{"compound": "Al-terminated NiAl(100) slab with Pt substituted at one Al site 2.9 Å below the surface", "method": "rev-vdW-DF2", "height of Pt above the clean surface's top atoms [Å]": -2.74, "displacement of Pt from the lattice site [Å]": 0.11, "distance from Pt to the nearest Al [Å]": 2.57, "distance from Pt to the nearest Ni [Å]": 2.66, "Bader charge of Pt [e]": -1.45, "largest displacement of a host atom [Å]": 0.32}
{"compound": "Ta₄N₅", "space_group": "#87", "system": "Ptᵢ", "method": "RPBE on r2SCAN geometries", "remark": "not checked against measurements", "solution energy (against bulk Pt) [eV]": 4.61}